Simulation summary

AM05 gives SrCa2PbTeSe3 (space group Pm, No. 6) a SrCa2PbTe4–SrCa2PbSe4 mixing energy (P2/m endmembers as reference) of 22.09 meV atom⁻¹.